crystal, system, method, remark, ΔG(separated reactants → reactant complex) at 25 °C [kJ/mol], free energy of TS1 (Si–O formation with H transfer) relative to the isolated reactants at 25 °C [kJ/mol], Gibbs free energy change for forming the intermediate adduct from the separated reactants at 25 °C [kJ/mol], "ΔG‡ of the second TS (Si–O scission with H transfer, 25 °C) measured from the separated reactants [kJ/mol]", ΔG of the product complex vs. separated reactants (25 °C) [kJ/mol]
Si-O hydrolysis step in acidic wet etching of SiO2 (modeled by the Si(OH)F2-OSiH3 cluster) with aqueous H3O⁺, "no further explicit waters, etchant at 1 mol/L, associative path", PBE0-D3(BJ)/SMD//B3LYP-D4, "this method missed its lab check; with so few waters the separated reactants lie too high, so the etchant seems too reactive", 5.1, 96.4, 60.8, 92.2, 42.4